Calculated properties

1. EuOCl (space group P4/nmm): r²SCAN+rVV10 mass density 4.30 g/cm3, energy relative to competing phases 474 meV/atom, atomization energy per atom 4.71 eV/atom, electronic density of states at the Fermi level N(EF) 0.82 per eV per atom
2. europium yttrium aluminum oxide (EuYAl₂O₆) (space group Pmn2₁): r2SCAN mass density 6.30 g/cm3, energy relative to competing phases 6 meV/atom, atomization energy per atom 6.51 eV/atom